DFT results

* TaPd8 [I4/mmm]: r²SCAN density 12.67 g/cm3, mean distance to the closest neighbouring atom 2.719 angstrom, a-axis lattice constant 8.289 angstrom, unit-cell parameter c 3.937 angstrom, average Ta-site bond length (12 nearest neighbors) 2.740 angstrom
* Pb2MgZnS4 [Pmm2]: r²SCAN density 5.981 g/cm3, mean distance to the closest neighbouring atom 2.609 angstrom, a-axis lattice constant 3.792 angstrom, unit-cell parameter b 5.757 angstrom, unit-cell parameter c 8.043 angstrom, average Zn-site bond length (6 nearest neighbors) 2.646 angstrom
* trigonal ordered Rb$_{0.5}$Na$_{0.5}$AgTe [P$\bar{3}$m1]: HSE06 density 5.285 g/cm3, mean distance to the closest neighbouring atom 3.032 angstrom, a-axis lattice constant 4.807 angstrom, average Na-site bond length (12 nearest neighbors) 3.332 angstrom
* monoclinic WPt$_{3}$S$_{8}$ [C2/m]: r2SCAN+rVV10 density 7.460 g/cm3, mean distance to the closest neighbouring atom 2.391 angstrom, a-axis lattice constant 22.02 angstrom, unit-cell parameter b 3.486 angstrom, unit-cell parameter c 6.174 angstrom, interaxial angle β in the conventional cell 105.5 degrees
* P2Ir2O7 [Fd-3m]: r²SCAN density 7.948 g/cm3, mean distance to the closest neighbouring atom 2.007 angstrom, a-axis lattice constant 9.773 angstrom, average P-site bond length (2 nearest neighbors) 2.116 angstrom
* B20 CoSi, -1.5% biaxial strain in the (110) plane: r²SCAN density 6.993 g/cm3, mean distance to the closest neighbouring atom 2.277 angstrom, shortest Co–X distance (X in the first shell) 2.265 angstrom, distance from cobalt to the furthest atom in its first coordination sphere 2.725 angstrom, perpendicular strain ε$_{⊥}$ along the (110) normal 1.166 %; vs observed: unstrained CoSi (P213): density 6.56 g/cm³ (300 K)
* Rh5Fe [P4/mmm]: PBEsol (remark: not the ground state) density 12.02 g/cm3, mean distance to the closest neighbouring atom 2.618 angstrom, a-axis lattice constant 2.665 angstrom, unit-cell parameter c 11.10 angstrom, average Fe-site bond length (12 nearest neighbors) 2.602 angstrom
* monoclinic HgMoO$_{4}$ [P2/c]: r²SCAN density 7.618 g/cm3, mean distance to the closest neighbouring atom 1.885 angstrom, a-axis lattice constant 5.219 angstrom, unit-cell parameter b 5.911 angstrom, unit-cell parameter c 5.094 angstrom, interaxial angle β in the conventional cell 90.60 degrees
* triclinic TeBr [P$\bar{1}$]: r2SCAN+D3(BJ) density 5.191 g/cm3, mean distance to the closest neighbouring atom 2.745 angstrom, a-axis lattice constant 4.093 angstrom, unit-cell parameter b 7.550 angstrom, unit-cell parameter c 9.160 angstrom, Br-site bond distance averaged over the first neighbor shell 2.814 angstrom
* LiLa2AgO2Se2 [P-4m2]: HSE06 density 6.202 g/cm3, mean distance to the closest neighbouring atom 2.523 angstrom, a-axis lattice constant 4.106 angstrom, unit-cell parameter c 9.251 angstrom, average Se-site bond length (4 nearest neighbors) 2.668 angstrom
* BeCd4Se3Te2 [Imm2]: r²SCAN density 5.490 g/cm3, mean distance to the closest neighbouring atom 2.618 angstrom, a-axis lattice constant 4.277 angstrom, unit-cell parameter b 4.313 angstrom, unit-cell parameter c 31.18 angstrom, average Cd-site bond length (4 nearest neighbors) 2.711 angstrom
* Al2B5N4P3 [R3m]: r2SCAN+rVV10 density 3.139 g/cm3, mean distance to the closest neighbouring atom 1.740 angstrom, a-axis lattice constant 2.838 angstrom, unit-cell parameter c 58.48 angstrom, P-site bond distance averaged over the first neighbor shell 1.930 angstrom
* monoclinic Ga$_{4}$Al$_{2}$NSb$_{5}$ [Pm]: r²SCAN density 5.134 g/cm3, mean distance to the closest neighbouring atom 2.422 angstrom, a-axis lattice constant 7.238 angstrom, unit-cell parameter b 4.192 angstrom, unit-cell parameter c 10.19 angstrom, interaxial angle β in the conventional cell 90.25 degrees
* rhombohedral WHf$_{2}$Si$_{2}$C$_{5}$ [R3m]: r²SCAN density 8.377 g/cm3, mean distance to the closest neighbouring atom 1.969 angstrom, a-axis lattice constant 3.277 angstrom, unit-cell parameter c 42.01 angstrom, average Hf-site bond length (4 nearest neighbors) 2.131 angstrom
* MgLi5Mn3Ni3 [Imm2]: PBEsol density 4.309 g/cm3, mean distance to the closest neighbouring atom 2.487 angstrom, a-axis lattice constant 4.418 angstrom, unit-cell parameter b 13.28 angstrom, unit-cell parameter c 5.255 angstrom, average Li-site bond length (14 nearest neighbors) 2.737 angstrom
* rhombohedral MnCr$_{2}$PbSe$_{6}$ [R3]: r²SCAN density 6.186 g/cm3, mean distance to the closest neighbouring atom 2.555 angstrom, a-axis lattice constant 6.651 angstrom, unit-cell parameter c 17.66 angstrom, average Pb-site bond length (6 nearest neighbors) 2.915 angstrom
* BaAgSn6 [P4/mmm]: r²SCAN density 6.524 g/cm3, mean distance to the closest neighbouring atom 3.096 angstrom, a-axis lattice constant 4.841 angstrom, unit-cell parameter c 10.40 angstrom, average Sn-site bond length (5 nearest neighbors) 3.099 angstrom
* orthorhombic CBrN [Pmmn]: rVV10 density 2.745 g/cm3, mean distance to the closest neighbouring atom 1.380 angstrom, a-axis lattice constant 3.942 angstrom, unit-cell parameter b 5.685 angstrom, unit-cell parameter c 5.717 angstrom, Br-site bond distance averaged over the first neighbor shell 1.806 angstrom; vs observed: density 2.015 g/cm³ (293 K)
* LuIrFeB2 [I-4m2]: r²SCAN density 11.75 g/cm3, mean distance to the closest neighbouring atom 2.251 angstrom, a-axis lattice constant 3.718 angstrom, unit-cell parameter c 9.089 angstrom, average Lu-site bond length (16 nearest neighbors) 2.943 angstrom
* Al2ClBr5 [Pm]: HSE06+D3 density 2.716 g/cm3, mean distance to the closest neighbouring atom 2.187 angstrom, a-axis lattice constant 6.955 angstrom, unit-cell parameter b 7.099 angstrom, unit-cell parameter c 6.970 angstrom, interaxial angle β in the conventional cell 119.7 degrees
* monoclinic ordered Ge$_{0.5}$Sn$_{0.5}$S$_{0.75}$Te$_{0.25}$ [Cm]: PBEsol density 5.376 g/cm3, mean distance to the closest neighbouring atom 2.649 angstrom, a-axis lattice constant 13.59 angstrom, unit-cell parameter b 4.007 angstrom, unit-cell parameter c 6.984 angstrom, interaxial angle β in the conventional cell 99.86 degrees
* orthorhombic ordered ZrS$_{0.5}$Se$_{0.5}$Te [Pmm2]: PBEsol density 5.405 g/cm3, mean distance to the closest neighbouring atom 2.634 angstrom, a-axis lattice constant 3.661 angstrom, unit-cell parameter b 12.28 angstrom, unit-cell parameter c 7.500 angstrom, Zr-site bond distance averaged over the first neighbor shell 2.652 angstrom
* Ga6AlN3Sb4 [Imm2]: r²SCAN density 5.730 g/cm3, mean distance to the closest neighbouring atom 2.297 angstrom, a-axis lattice constant 3.725 angstrom, unit-cell parameter b 3.945 angstrom, unit-cell parameter c 38.43 angstrom, average Sb-site bond length (4 nearest neighbors) 2.596 angstrom
* orthorhombic PtFeCo$_{6}$ [Cmmm]: PBEsol density 11.19 g/cm3, mean distance to the closest neighbouring atom 2.454 angstrom, a-axis lattice constant 5.069 angstrom, unit-cell parameter b 13.89 angstrom, unit-cell parameter c 2.550 angstrom, average Pt-site bond length (12 nearest neighbors) 2.571 angstrom
* orthorhombic Au$_{6}$Mn$_{5}$ [Immm]: r²SCAN (remark: not the ground state) density 12.77 g/cm3, mean distance to the closest neighbouring atom 2.706 angstrom, a-axis lattice constant 4.494 angstrom, unit-cell parameter b 6.296 angstrom, unit-cell parameter c 13.39 angstrom, Mn-site bond distance averaged over the first neighbor shell 2.869 angstrom
* Sc4RuPd2Zn [R-3m]: r²SCAN density 6.594 g/cm3, mean distance to the closest neighbouring atom 2.779 angstrom, a-axis lattice constant 4.623 angstrom, unit-cell parameter c 22.82 angstrom, average Ru-site bond length (8 nearest neighbors) 2.795 angstrom
* GaAl2Sb3 [P3m1]: PBEsol density 4.650 g/cm3, mean distance to the closest neighbouring atom 2.659 angstrom, a-axis lattice constant 4.350 angstrom, unit-cell parameter c 10.65 angstrom, average Sb-site bond length (4 nearest neighbors) 2.664 angstrom
* cubic Ru$_{7}$Cu [Fm$\bar{3}$m]: r²SCAN density 11.91 g/cm3, mean distance to the closest neighbouring atom 2.669 angstrom, a-axis lattice constant 7.548 angstrom, average Ru-site bond length (12 nearest neighbors) 2.669 angstrom
* MgCdCu3Al [P63mc]: r²SCAN density 6.723 g/cm3, mean distance to the closest neighbouring atom 2.597 angstrom, a-axis lattice constant 5.062 angstrom, unit-cell parameter c 7.887 angstrom, average Al-site bond length (6 nearest neighbors) 2.474 angstrom
* cubic Ca$_{3}$GeO$_{5}$ [P$\bar{4}$3m], -0.5% biaxial strain in the (001) plane: HSE06 density 3.497 g/cm3, mean distance to the closest neighbouring atom 2.040 angstrom, shortest O–X distance (X in the first shell) 1.739 angstrom, distance from oxygen to the furthest atom in its first coordination sphere 2.644 angstrom, perpendicular strain ε$_{⊥}$ along the (001) normal 0.714 %; vs observed: unstrained Ca3GeO5 (triclinic, P-1): density 3.55 g/cm³
* monoclinic ordered K$_{1.5}$Rb$_{1.5}$H$_{2}$Cl [C2]: HSE06 density 2.155 g/cm3, mean distance to the closest neighbouring atom 2.965 angstrom, a-axis lattice constant 7.518 angstrom, unit-cell parameter b 13.02 angstrom, unit-cell parameter c 7.515 angstrom, interaxial angle β in the conventional cell 109.9 degrees
* Au2Ga2Se3S [Fmm2]: r²SCAN density 5.164 g/cm3, mean distance to the closest neighbouring atom 2.366 angstrom, a-axis lattice constant 6.112 angstrom, unit-cell parameter b 14.22 angstrom, unit-cell parameter c 11.87 angstrom, average Au-site bond length (10 nearest neighbors) 3.528 angstrom